First-principles data

Formula; Symmetry; Method; Result
Mn2NbVO7; Cm; DFT (PBEsol); "mean separation ⟨d⟩ between vanadium and its 4 closest neighbors 1.746 Å; mean separation ⟨d⟩ between niobium and its 4 closest neighbors 1.873 Å"
TiVW2O10; Pmm2; DFT (PBE); mean separation ⟨d⟩ between vanadium and its 4 closest neighbors 1.833 Å